Relaxed structures from a DFT study of Li on Zn's site in ZnSe (F-43m)

They can include metastable forms and reference structures, such as a clean host or a free molecule. Learned potentials proposed many of the starting structures, and made any amorphous part.

A periodic cell (LiSe128Zn127, charge -1), relaxed in r2SCAN:
256
Lattice="-11.3332 11.3332 11.3332 11.3332 -11.3332 11.3332 11.3332 11.3332 -11.3332" pbc="T T T"
Se 9.92 9.914 -9.904
Zn 8.515 11.339 -8.495
Zn 11.397 8.565 -8.413
Se 15.574 7.086 -7.067
Se 7.086 9.915 -7.081
Se 9.919 12.741 -7.067
Zn 5.669 5.661 -5.656
Zn 11.33 5.683 -5.665
Zn 8.515 8.498 -5.665
Zn 5.673 11.331 -5.669
Zn 5.668 16.995 -5.668
Se 12.754 7.092 -4.261
Se 9.925 9.921 -4.261
Se 4.25 4.242 -4.232
Se 9.915 4.251 -4.247
Se 15.58 4.251 -4.249
Se 7.084 7.082 -4.247
Se 4.252 9.919 -4.249
Se 7.084 12.747 -4.249
Zn 11.332 8.499 -2.851
Zn 5.666 2.833 -2.803
Zn 11.335 2.839 -2.831
Zn 16.992 2.838 -2.833
Zn 8.496 5.663 -2.827
Zn 14.159 5.683 -2.846
Zn 5.672 8.503 -2.831
Zn 2.833 11.334 -2.832
Zn 8.516 11.326 -2.846
Zn 5.671 14.159 -2.833
Se 9.922 1.422 -1.414
Se 15.582 1.417 -1.413
Se 7.082 4.249 -1.399
Se 12.753 4.257 -1.418
Se 4.255 7.09 -1.414
Se 9.916 7.084 -1.417
Se 1.417 9.919 -1.413
Se 7.089 9.92 -1.418
Se 4.25 12.749 -1.413
Se 1.412 15.578 -1.414
Se 4.273 18.37 -1.449
Se 4.238 1.405 -1.346
Zn 11.332 0 0.004
Zn 17.001 0.002 0.004
Zn 8.494 2.82 0.02
Zn 14.164 2.839 0
Zn 2.731 2.911 0.047
Zn 5.653 5.661 0.02
Zn 11.332 5.669 0
Zn 2.832 8.5 0.004
Zn 8.502 8.499 -0.001
Zn 5.672 11.332 0
Zn 2.835 14.168 0.004
Zn 0.014 17.007 0.02
Li 2.833 0 0.412
Se 9.918 -1.417 1.418
Se 15.585 -1.421 1.419
Se 7.08 1.42 1.429
Se 12.749 1.422 1.419
Se 18.415 1.419 1.418
Se 1.334 1.501 1.437
Se 4.253 4.247 1.429
Se 9.919 4.253 1.418
Se 15.581 4.256 1.418
Se 1.416 7.085 1.418
Se 7.086 7.086 1.418
Se 12.751 7.088 1.416
Se 4.255 9.916 1.419
Se 9.921 9.918 1.416
Se 7.089 12.748 1.418
Se 1.412 12.752 1.418
Se -1.419 15.582 1.418
Se 4.251 15.583 1.418
Se 1.414 18.42 1.429
Zn 17.006 -2.835 2.84
Zn 8.485 -0.004 2.838
Zn 14.167 0.001 2.828
Zn 11.328 2.836 2.84
Zn 17.002 2.837 2.832
Zn 2.829 5.652 2.838
Zn 8.496 5.663 2.839
Zn 14.163 5.671 2.836
Zn -0.002 8.499 2.832
Zn 5.669 8.495 2.84
Zn 11.335 8.502 2.835
Zn -2.837 11.337 2.836
Zn 2.834 11.334 2.828
Zn 8.504 11.331 2.836
Zn -0.002 14.173 2.84
Zn 5.669 14.169 2.832
Zn -2.829 17.005 2.839
Zn 2.838 17.016 2.838
Zn 5.603 2.77 2.92
Zn -0.044 2.878 2.866
Se 1.511 -1.322 4.138
Se 4.157 1.324 4.139
Se 12.749 -1.412 4.246
Se 15.585 1.414 4.246
Se 7.083 4.25 4.242
Se 1.42 9.916 4.246
Se 4.247 12.752 4.246
Se -1.416 18.418 4.242
Se 15.585 -4.255 4.256
Se 9.917 -4.249 4.251
Se 7.081 -1.407 4.266
Se 9.914 1.42 4.252
Se 1.426 4.248 4.266
Se -4.25 4.25 4.251
Se 12.748 4.256 4.256
Se -1.416 7.085 4.251
Se 4.253 7.081 4.252
Se 9.92 7.087 4.253
Se -4.253 9.921 4.257
Se 7.089 9.916 4.256
Se -1.422 12.752 4.256
Se -4.253 15.581 4.253
Se 1.414 15.587 4.252
Zn 2.751 -2.752 5.596
Zn 0.081 -0.082 5.596
Zn 5.587 0.083 5.597
Zn 2.916 2.754 5.597
Zn 5.655 -5.657 5.662
Zn 11.332 -5.661 5.665
Zn 8.491 -2.821 5.662
Zn 14.169 -2.824 5.66
Zn 11.327 0.004 5.664
Zn -2.824 2.822 5.662
Zn 8.485 2.837 5.668
Zn 14.165 2.826 5.66
Zn 0.012 5.658 5.662
Zn 5.67 5.652 5.668
Zn 11.332 5.674 5.678
Zn -2.828 8.499 5.665
Zn 2.836 8.494 5.664
Zn 8.507 8.499 5.678
Zn -5.669 11.334 5.677
Zn 0.009 11.336 5.66
Zn 5.658 11.332 5.66
Zn -2.84 14.169 5.677
Zn 2.831 14.174 5.664
Zn 8.495 14.168 5.665
Se 9.908 -7.074 7.076
Se 7.078 -4.244 7.08
Se 12.748 -4.235 7.074
Se 4.245 -1.411 7.054
Se 9.917 -1.412 7.084
Se 1.422 1.413 7.053
Se 7.076 1.413 7.072
Se 12.749 1.416 7.084
Se -1.411 4.246 7.08
Se 4.246 4.243 7.072
Se 15.585 4.237 7.074
Se 9.916 4.253 7.086
Se -4.241 7.075 7.077
Se 1.42 7.084 7.084
Se 7.086 7.084 7.086
Se 12.75 7.093 7.101
Se -7.082 9.917 7.1
Se -1.402 9.916 7.074
Se 4.249 9.916 7.084
Se 9.926 9.918 7.101
Se -4.259 12.75 7.101
Se 1.418 12.752 7.084
Se 7.069 12.753 7.074
Zn 11.32 -8.486 8.5
Zn 8.489 -5.655 8.495
Zn 14.169 -5.64 8.49
Zn 5.644 -2.81 8.471
Zn 11.329 -2.825 8.5
Zn 2.833 0.001 8.46
Zn 8.485 0.009 8.487
Zn 0.023 2.812 8.471
Zn 5.668 2.835 8.482
Zn 11.328 2.832 8.502
Zn 14.165 5.642 8.491
Zn -2.822 5.656 8.495
Zn 2.841 5.652 8.487
Zn 8.504 5.671 8.506
Zn -5.653 8.488 8.5
Zn 0.008 8.497 8.5
Zn 5.665 8.496 8.502
Zn 11.334 8.502 8.531
Zn -8.499 11.334 8.513
Zn -2.807 11.336 8.491
Zn 2.834 11.334 8.501
Zn 8.474 11.332 8.49
Se 7.069 -7.07 9.913
Se 12.727 -7.035 9.884
Se 4.246 -4.239 9.908
Se 9.904 -4.235 9.913
Se 1.418 -1.415 9.904
Se 7.074 -1.412 9.908
Se -1.406 1.413 9.908
Se 4.249 1.416 9.904
Se 9.911 1.414 9.915
Se -4.237 4.237 9.913
Se 1.421 4.241 9.908
Se 7.084 4.251 9.916
Se -1.402 7.071 9.913
Se 4.247 7.078 9.915
Se 9.918 7.086 9.934
Se -4.203 9.895 9.884
Se 1.419 9.917 9.92
Se 7.078 9.913 9.919
Se 9.87 12.773 9.884
Se -9.903 9.931 9.988
Zn 8.484 -8.481 11.336
Zn 5.654 -5.651 11.328
Zn 11.315 -5.65 11.336
Zn 2.828 -2.826 11.322
Zn 8.486 -2.819 11.328
Zn 0.007 -0.005 11.322
Zn 5.66 0.007 11.322
Zn 11.328 0.003 11.333
Zn -2.819 2.821 11.328
Zn 2.84 2.827 11.322
Zn 8.499 2.836 11.333
Zn -5.648 5.651 11.336
Zn 0.013 5.653 11.328
Zn 5.668 5.666 11.332
Zn -2.817 8.483 11.336
Zn 2.836 8.495 11.333
Zn 11.256 -11.229 11.38
Zn -8.397 8.423 11.38
Zn 8.506 8.515 11.353
Zn -5.59 11.231 11.38
Se 9.886 -7.051 12.749
Se 7.067 -4.232 12.749
Se 4.245 -1.411 12.747
Se 1.422 1.413 12.747
Se 7.079 1.417 12.749
Se -1.4 4.234 12.749
Se 4.249 4.247 12.749
Se -4.218 7.053 12.749
Se 9.911 -1.414 12.751
Se 1.419 7.078 12.751
Se 7.081 7.081 12.751
Se -7 9.834 12.771
Zn 8.481 -5.646 14.167
Zn 5.656 -2.821 14.17
Zn 2.834 0.001 14.167
Zn 0.011 2.823 14.17
Zn 5.665 2.833 14.168
Zn -2.814 5.648 14.167
Zn 2.837 5.663 14.169
Zn -5.622 8.456 14.199
Zn -0.001 8.498 14.165
Se 4.247 -4.245 15.591
Se 1.418 -1.414 15.59
Se -1.413 1.414 15.591
Se 4.249 1.416 15.59
Se 1.42 4.247 15.591
Se -4.25 4.25 15.584
Zn 2.834 -2.829 17.011
Zn 0.004 0.001 17.011
Zn 2.834 2.831 17.011
Se 1.416 1.418 18.433

A periodic cell (LiSe128Zn127, charge -1), relaxed in HSE06:
256
Lattice="-11.4021 11.4021 11.4021 11.4021 -11.4021 11.4021 11.4021 11.4021 -11.4021" pbc="T T T"
Se 9.968 9.968 -9.969
Zn 11.364 8.569 -8.569
Zn 8.57 11.363 -8.57
Se 9.975 7.116 -7.116
Se 7.116 9.975 -7.116
Zn 5.696 5.696 -5.696
Zn 11.398 5.699 -5.699
Zn 8.548 8.548 -5.706
Zn 5.699 11.399 -5.699
Se 4.273 4.273 -4.273
Se 9.976 4.271 -4.272
Se 15.674 4.279 -4.279
Se 7.123 7.124 -4.273
Se 12.827 7.128 -4.278
Se 4.271 9.976 -4.271
Se 9.977 9.977 -4.282
Se 7.128 12.827 -4.278
Se 4.278 15.674 -4.279
Zn 17.107 2.854 -2.854
Zn 14.25 5.704 -2.854
Zn 11.399 8.554 -2.857
Zn 8.553 11.4 -2.857
Zn 5.704 14.25 -2.854
Zn 2.854 17.107 -2.854
Zn 5.688 2.84 -2.841
Zn 11.401 2.848 -2.848
Zn 2.84 5.688 -2.84
Zn 8.548 5.698 -2.849
Zn 5.698 8.548 -2.849
Zn 2.847 11.401 -2.848
Se 4.265 1.425 -1.425
Se 9.974 1.423 -1.424
Se 15.683 1.425 -1.425
Se 1.425 4.265 -1.425
Se 7.124 4.274 -1.425
Se 12.828 4.275 -1.425
Se 4.274 7.124 -1.425
Se 9.977 7.126 -1.427
Se 1.423 9.974 -1.424
Se 7.126 9.977 -1.426
Se 4.275 12.828 -1.425
Se 1.425 15.683 -1.425
Li -0.001 0.001 -0.001
Zn 5.68 0 0
Zn 11.402 0 0
Zn 17.124 0 0
Zn 2.833 2.833 0.038
Zn 8.545 2.848 0.002
Zn 14.258 2.849 -0.002
Zn 0 5.68 0
Zn 5.703 5.703 0.003
Zn 11.401 5.7 0
Zn 2.849 8.545 0.003
Zn 8.554 8.554 0
Zn 0 11.402 0
Zn 5.701 11.402 0
Zn 2.849 14.259 -0.002
Zn 0 17.124 0
Se 4.265 -1.425 1.425
Se 9.975 -1.424 1.424
Se 15.683 -1.425 1.425
Se 1.434 1.434 1.434
Se 7.121 1.425 1.425
Se 12.83 1.423 1.424
Se 18.539 1.425 1.425
Se -1.425 4.265 1.425
Se 4.287 4.287 1.428
Se 9.976 4.275 1.425
Se 15.68 4.274 1.425
Se 1.425 7.121 1.426
Se 7.13 7.131 1.426
Se 12.827 7.126 1.426
Se -1.424 9.974 1.424
Se 4.275 9.976 1.425
Se 9.978 9.978 1.427
Se 1.423 12.83 1.424
Se 7.126 12.827 1.426
Se -1.425 15.683 1.424
Se 4.274 15.68 1.425
Se 1.425 18.539 1.425
Zn 5.688 -2.841 2.841
Zn 11.402 -2.848 2.848
Zn 2.833 0.039 2.833
Zn 8.545 0.002 2.849
Zn 14.259 -0.003 2.849
Zn 0.039 2.833 2.833
Zn 11.402 2.847 2.848
Zn 17.117 2.84 2.84
Zn -2.84 5.688 2.841
Zn 14.255 5.697 2.848
Zn 0.002 8.545 2.849
Zn -2.848 11.402 2.848
Zn 2.847 11.403 2.848
Zn -0.003 14.259 2.849
Zn 5.698 14.256 2.849
Zn 2.84 17.116 2.841
Zn 17.108 -2.854 2.854
Zn 5.696 2.854 2.854
Zn 2.854 5.697 2.855
Zn 8.553 5.703 2.853
Zn 5.703 8.553 2.854
Zn 11.404 8.552 2.856
Zn 8.553 11.404 2.856
Zn -2.854 17.108 2.853
Se 4.273 -4.273 4.273
Se 9.976 -4.272 4.272
Se 15.675 -4.279 4.278
Se 1.425 -1.424 4.265
Se 7.124 -1.425 4.275
Se 12.828 -1.425 4.275
Se -1.425 1.425 4.264
Se 4.286 1.427 4.287
Se 9.976 1.424 4.276
Se 15.68 1.425 4.274
Se -4.273 4.272 4.273
Se 1.427 4.287 4.287
Se 7.129 4.279 4.279
Se 12.828 4.27 4.271
Se -1.425 7.124 4.274
Se 4.278 7.13 4.279
Se 9.977 7.127 4.278
Se -4.272 9.976 4.271
Se 1.424 9.976 4.275
Se 7.127 9.977 4.277
Se -1.425 12.829 4.275
Se 4.271 12.828 4.271
Se -4.279 15.675 4.278
Se 1.425 15.68 4.274
Zn 5.696 -5.696 5.696
Zn 11.399 -5.699 5.699
Zn 14.251 -2.854 5.704
Zn 2.84 -2.84 5.688
Zn 8.548 -2.849 5.698
Zn 0 0.001 5.68
Zn 5.703 0.003 5.704
Zn 11.402 -0.001 5.701
Zn -2.84 2.84 5.688
Zn 14.256 2.848 5.698
Zn 2.854 2.855 5.697
Zn 8.553 2.853 5.704
Zn -5.696 5.696 5.696
Zn 0.003 5.704 5.704
Zn 5.705 5.706 5.706
Zn 11.405 5.698 5.699
Zn -2.849 8.548 5.698
Zn 2.853 8.554 5.704
Zn 8.56 8.561 5.713
Zn -5.699 11.399 5.699
Zn -0.001 11.402 5.701
Zn 5.698 11.406 5.699
Zn -2.854 14.251 5.704
Zn 2.848 14.256 5.698
Se 9.974 -7.116 7.116
Se 7.123 -4.273 7.124
Se 12.827 -4.278 7.128
Se 4.274 -1.425 7.125
Se 9.977 -1.426 7.127
Se 1.425 1.425 7.121
Se 7.13 1.426 7.131
Se 12.827 1.425 7.127
Se -1.425 4.274 7.125
Se 4.278 4.279 7.13
Se 9.976 4.277 7.128
Se -4.273 7.123 7.123
Se 1.426 7.131 7.131
Se 7.128 7.129 7.129
Se 12.829 7.115 7.115
Se -7.116 9.974 7.115
Se -1.427 9.977 7.126
Se 4.277 9.978 7.128
Se 9.976 9.976 7.136
Se -4.278 12.827 7.127
Se 1.425 12.827 7.126
Se 7.114 12.829 7.115
Zn 8.547 -5.706 8.548
Zn 5.698 -2.849 8.549
Zn 2.848 0.003 8.546
Zn 0.002 2.849 8.546
Zn -2.849 5.698 8.549
Zn -5.706 8.548 8.548
Zn 11.364 -8.569 8.569
Zn 11.399 -2.857 8.553
Zn 8.554 0 8.554
Zn 5.703 2.854 8.554
Zn 11.404 2.856 8.553
Zn 2.853 5.704 8.554
Zn 8.561 5.714 8.561
Zn 0 8.554 8.555
Zn 5.713 8.562 8.562
Zn 11.44 8.569 8.568
Zn -8.57 11.364 8.569
Zn -2.857 11.399 8.553
Zn 2.856 11.405 8.553
Zn 8.569 11.44 8.568
Se 9.967 -9.968 9.967
Se 7.115 -7.115 9.975
Se 4.271 -4.271 9.976
Se 9.977 -4.281 9.977
Se 1.423 -1.424 9.975
Se 7.126 -1.426 9.977
Se -1.424 1.423 9.975
Se 4.275 1.425 9.977
Se 9.978 1.427 9.978
Se -4.272 4.271 9.976
Se 1.425 4.275 9.977
Se 7.127 4.278 9.977
Se -7.116 7.115 9.975
Se -1.426 7.126 9.977
Se 4.277 7.128 9.977
Se 9.977 7.136 9.976
Se -9.969 9.968 9.968
Se -4.281 9.976 9.977
Se 1.427 9.978 9.979
Se 7.136 9.977 9.977
Zn 8.569 -8.569 11.363
Zn 5.698 -5.699 11.399
Zn 8.553 -2.857 11.4
Zn 2.847 -2.848 11.402
Zn 0 0 11.402
Zn 5.701 0 11.402
Zn -2.848 2.847 11.402
Zn 2.848 2.848 11.403
Zn 8.553 2.857 11.404
Zn -5.699 5.699 11.399
Zn 0 5.701 11.403
Zn 5.699 5.699 11.406
Zn -8.569 8.569 11.364
Zn -2.857 8.553 11.4
Zn 2.856 8.553 11.405
Zn 8.569 8.569 11.439
Se 7.128 -4.278 12.827
Se 4.275 -1.425 12.828
Se 1.424 1.423 12.83
Se 7.127 1.426 12.827
Se -1.425 4.275 12.829
Se 4.271 4.271 12.828
Se -4.278 7.127 12.827
Se 1.426 7.126 12.827
Se 7.115 7.116 12.829
Zn 5.704 -2.854 14.251
Zn 2.849 -0.003 14.259
Zn -0.003 2.848 14.259
Zn 5.698 2.849 14.256
Zn -2.854 5.704 14.251
Zn 2.849 5.698 14.256
Se 4.278 -4.28 15.674
Se 1.425 -1.426 15.683
Se -1.426 1.424 15.683
Se 4.274 1.425 15.68
Se -4.279 4.279 15.675
Se 1.425 4.274 15.68
Zn 2.854 -2.855 17.107
Zn 0 -0.001 17.124
Zn 2.84 2.84 17.116
Zn -2.855 2.854 17.108
Se 1.425 1.425 18.538

A periodic cell (LiSe128Zn127, charge -1), relaxed in DD-r2SCAN (15.6% exact exchange):
256
Lattice="-11.328 11.328 11.328 11.328 -11.328 11.328 11.328 11.328 -11.328" pbc="T T T"
Se 9.9 9.9 -9.9
Zn 11.291 8.512 -8.512
Zn 8.512 11.291 -8.512
Se 9.91 7.068 -7.068
Se 7.068 9.911 -7.068
Zn 5.66 5.66 -5.66
Zn 11.325 5.661 -5.661
Zn 8.493 8.493 -5.669
Zn 5.661 11.326 -5.661
Se 9.912 9.913 -4.253
Se 4.246 4.246 -4.246
Se 9.912 4.243 -4.243
Se 15.573 4.25 -4.25
Se 7.077 7.078 -4.245
Se 12.744 7.081 -4.249
Se 4.243 9.912 -4.243
Se 7.08 12.745 -4.249
Se 4.249 15.573 -4.25
Zn 5.651 2.823 -2.823
Zn 11.328 2.829 -2.828
Zn 16.997 2.835 -2.834
Zn 2.822 5.652 -2.823
Zn 8.493 5.662 -2.831
Zn 14.158 5.666 -2.834
Zn 5.661 8.494 -2.831
Zn 11.326 8.498 -2.838
Zn 2.828 11.328 -2.828
Zn 8.497 11.326 -2.838
Zn 5.666 14.159 -2.834
Zn 2.834 16.997 -2.834
Se 4.238 1.417 -1.416
Se 9.909 1.414 -1.414
Se 15.58 1.415 -1.415
Se 1.416 4.238 -1.416
Se 7.078 4.247 -1.416
Se 12.745 4.247 -1.415
Se 4.247 7.079 -1.416
Se 9.912 7.081 -1.417
Se 1.414 9.91 -1.414
Se 7.08 9.913 -1.417
Se 4.247 12.745 -1.415
Se 1.415 15.581 -1.415
Li 0 0 0
Zn 5.642 0 0
Zn 11.327 0 0
Zn 17.013 0 0
Zn 2.815 2.816 0.037
Zn 8.489 2.83 0.002
Zn 14.166 2.83 -0.001
Zn -0.001 5.643 0
Zn 5.666 5.667 0.002
Zn 11.327 5.664 0
Zn 2.83 8.49 0.002
Zn 8.499 8.499 0
Zn -0.001 11.328 0
Zn 5.663 11.328 0
Zn 2.83 14.166 -0.001
Zn -0.001 17.013 0
Se 4.238 -1.417 1.417
Se 9.909 -1.414 1.415
Se 15.58 -1.415 1.416
Se 1.427 1.428 1.428
Se 7.074 1.415 1.416
Se 12.745 1.414 1.415
Se 18.417 1.416 1.417
Se -1.417 4.238 1.417
Se 9.91 4.247 1.416
Se 15.577 4.247 1.417
Se 4.259 4.26 1.417
Se 1.415 7.075 1.416
Se 7.084 7.085 1.416
Se 12.742 7.081 1.418
Se -1.415 9.91 1.415
Se 4.247 9.911 1.415
Se 9.913 9.914 1.419
Se 1.414 12.746 1.415
Se 7.08 12.743 1.417
Se -1.416 15.581 1.416
Se 4.247 15.577 1.417
Se 1.416 18.418 1.417
Zn 5.651 -2.823 2.823
Zn 11.328 -2.829 2.829
Zn 16.997 -2.835 2.835
Zn 2.815 0.037 2.816
Zn 8.489 0.002 2.831
Zn 14.166 -0.002 2.831
Zn 0.036 2.816 2.816
Zn 5.658 2.835 2.835
Zn 11.327 2.829 2.829
Zn 17.003 2.823 2.823
Zn -2.824 5.652 2.823
Zn 2.834 5.659 2.835
Zn 8.496 5.666 2.835
Zn 14.162 5.662 2.831
Zn 0.001 8.49 2.831
Zn 5.666 8.497 2.835
Zn 11.329 8.498 2.839
Zn -2.829 11.328 2.829
Zn 2.828 11.328 2.829
Zn 8.497 11.33 2.839
Zn -0.002 14.166 2.831
Zn 5.661 14.162 2.831
Zn -2.835 16.997 2.835
Zn 2.822 17.004 2.823
Se 4.246 -4.246 4.247
Se 9.912 -4.243 4.244
Se 1.416 -1.417 4.239
Se 7.078 -1.417 4.248
Se 12.744 -1.415 4.248
Se -1.417 1.417 4.239
Se 9.91 1.415 4.248
Se 15.576 1.417 4.248
Se -4.247 4.246 4.247
Se 12.743 4.243 4.244
Se -1.417 7.079 4.248
Se 9.911 7.081 4.25
Se -4.244 9.912 4.244
Se 1.415 9.911 4.248
Se 7.08 9.911 4.25
Se -1.416 12.745 4.248
Se 4.243 12.744 4.243
Se 1.416 15.577 4.248
Se 15.573 -4.25 4.25
Se 4.259 1.417 4.26
Se 1.416 4.26 4.26
Se 7.082 4.25 4.25
Se 4.249 7.083 4.25
Se -4.251 15.573 4.25
Zn -0.001 0 5.643
Zn 5.66 -5.66 5.661
Zn 11.325 -5.661 5.661
Zn 2.822 -2.823 5.652
Zn 8.493 -2.831 5.662
Zn 14.158 -2.834 5.667
Zn 5.666 0.002 5.667
Zn 11.327 0 5.664
Zn -2.823 2.823 5.652
Zn 2.834 2.835 5.659
Zn 8.496 2.834 5.667
Zn 14.162 2.831 5.662
Zn -5.661 5.66 5.661
Zn 0.001 5.667 5.667
Zn 5.667 5.668 5.668
Zn 11.329 5.661 5.661
Zn -2.832 8.494 5.662
Zn 2.834 8.497 5.667
Zn 8.504 8.505 5.677
Zn -5.662 11.326 5.661
Zn -0.001 11.328 5.664
Zn 5.66 11.33 5.661
Zn -2.835 14.159 5.667
Zn 2.83 14.162 5.662
Se 9.91 -7.068 7.069
Se 7.077 -4.245 7.078
Se 12.744 -4.249 7.081
Se 4.247 -1.417 7.079
Se 9.912 -1.417 7.081
Se 1.415 1.415 7.075
Se 7.084 1.416 7.085
Se 12.742 1.417 7.081
Se -1.417 4.247 7.079
Se 9.911 4.249 7.081
Se 4.249 4.25 7.083
Se -4.246 7.078 7.078
Se 1.415 7.085 7.085
Se 7.081 7.082 7.082
Se 12.744 7.068 7.069
Se -7.069 9.911 7.069
Se -1.418 9.913 7.081
Se 4.249 9.911 7.081
Se 9.911 9.911 7.09
Se -4.25 12.745 7.081
Se 1.417 12.743 7.081
Se 7.068 12.745 7.069
Zn 11.291 -8.512 8.513
Zn 8.493 -5.669 8.494
Zn 5.661 -2.831 8.494
Zn 11.326 -2.838 8.498
Zn 2.83 0.002 8.49
Zn 8.499 0 8.5
Zn 0.001 2.83 8.49
Zn 5.666 2.834 8.497
Zn 11.329 2.838 8.498
Zn -2.832 5.662 8.494
Zn 2.834 5.666 8.497
Zn 8.504 5.676 8.505
Zn -5.67 8.493 8.494
Zn -0.001 8.499 8.5
Zn 5.676 8.505 8.505
Zn 11.364 8.512 8.513
Zn -8.513 11.291 8.512
Zn -2.839 11.326 8.498
Zn 2.838 11.33 8.498
Zn 8.512 11.365 8.513
Se 9.9 -9.9 9.901
Se 7.068 -7.068 9.911
Se 9.912 -4.253 9.913
Se 4.242 -4.243 9.913
Se 1.414 -1.414 9.91
Se 7.08 -1.417 9.913
Se -1.415 1.414 9.91
Se 4.247 1.415 9.911
Se 9.913 1.418 9.914
Se -4.244 4.243 9.913
Se 1.415 4.247 9.911
Se 7.08 4.249 9.912
Se -7.069 7.068 9.911
Se -1.418 7.081 9.913
Se 4.249 7.081 9.912
Se 9.911 7.09 9.912
Se -9.901 9.9 9.901
Se -4.254 9.913 9.913
Se 1.418 9.914 9.914
Se 7.089 9.911 9.912
Zn 8.512 -8.512 11.292
Zn 5.66 -5.661 11.326
Zn 2.828 -2.829 11.329
Zn 8.497 -2.838 11.327
Zn -0.001 0 11.328
Zn 5.663 0 11.328
Zn -2.829 2.829 11.329
Zn 2.828 2.829 11.328
Zn 8.497 2.838 11.33
Zn -5.662 5.661 11.326
Zn -0.001 5.664 11.328
Zn 5.66 5.661 11.33
Zn -8.513 8.512 11.292
Zn -2.839 8.498 11.327
Zn 2.838 8.498 11.33
Zn 8.512 8.512 11.365
Se 7.08 -4.249 12.745
Se 4.247 -1.415 12.745
Se 1.414 1.414 12.746
Se 7.08 1.417 12.743
Se -1.416 4.247 12.745
Se 4.243 4.243 12.744
Se -4.25 7.081 12.745
Se 1.417 7.081 12.743
Se 7.068 7.068 12.745
Zn 5.666 -2.834 14.159
Zn 2.83 -0.002 14.167
Zn -0.002 2.83 14.167
Zn 5.661 2.831 14.163
Zn -2.835 5.666 14.159
Zn 2.83 5.662 14.163
Se 4.249 -4.25 15.574
Se 1.415 -1.415 15.581
Se -1.416 1.415 15.581
Se 4.247 1.417 15.577
Se 1.416 4.247 15.577
Se -4.251 4.25 15.574
Zn 2.834 -2.835 16.998
Zn -0.001 0 17.014
Zn -2.835 2.835 16.998
Zn 2.822 2.823 17.005
Se 1.416 1.417 18.418
